crystal; space group; method; remark; energy of mixing from Se and S in the C2/c structure [meV/atom]
SeS3; P1, triclinic; HSE06+D3(BJ); doubtful: it includes the strain energy of another functional's geometry; 20.39